DFT results

When gaseous MoI5 is calculated with ωB97M-V//PBE0-D3(BJ), the ground-state multiplicity is 2. When gaseous SnOBr⁻ (anion of: bromooxotin) is calculated with ωB97M-V//ωB97X-D3(BJ), the ground-state spin multiplicity (2S + 1) is 1.